Calculations on Zn_In in InGaZnO4 (IGZO) (P2/m, monoclinic) (Ga and Zn ordered in rows, charge 0, spin 1/2, on the In site with 6 O at a mean 2.19 Å, about C2h symmetry, nucleus: In with 6 O at 2.16 to 2.23 Å, 2.18 Å from the atom with the most spin, mean of 4 alike) with HSE06 yield a ¹¹⁵In nuclear quadrupole coupling constant of 139 MHz, a η of 0.49, an integrated spin magnetization in the atom's Voronoi volume of -0.001 electrons, a s contribution to the site's PAW-sphere spin magnetisation of -0.002 electrons and a site-projected net spin of p character (PAW sphere) of -0.001 electrons.

With DD-PBE0 on HSE06 geometries, we obtain for Cu on In's site in bixbyite In2O3 (Ia-3) (charge 0, spin 1, on the In site with 6 O at a mean 2.18 Å, about S6 symmetry, nucleus: In with 6 O at 2.14 to 2.23 Å, 6.36 Å from the atom with the most spin, mean of 6 alike) (remark: the sign means little, as η is near 1) a ¹¹⁵In nuclear quadrupole coupling constant of 103 MHz.